r2SCAN+D3(BJ)-ATM+SOC predicts that a neutral Ba vacancy (next to 3 Pd) in Ba8Pd3Cu in R-3m (24-atom cell) has a N(E) within ~0.4 eV of EF of 0.710 states/eV per atom.
r2SCAN+D3(BJ)-ATM predicts that a tantalum substitutional on niobium (8-fold site) in Nb5Se2 in I4/mmm, no. 139 (sublattice concentration 1/25) has a N(E) within ~0.4 eV of EF of 0.684 states/eV per atom.
r2SCAN gives a neutral P vacancy (site 2 of 3) in InAl5P3As3 in P3m1 (36-atom cell) a N(E) within ~0.4 eV of EF of 0.189 states/eV per atom.
r2SCAN+D3(BJ)+SOC predicts that a neutral silver vacancy in CaPd2Ag4 in I4/mmm, no. 139 (supercell size: 28 atoms) has a N(E) within ~0.4 eV of EF of 0.321 states/eV per atom.